Simulation summary

Compound; Symmetry; Method; Formation energy [eV per atom]
Mg2ZnO3; Immm; SevenNet-0 (machine-learned potential); -2.3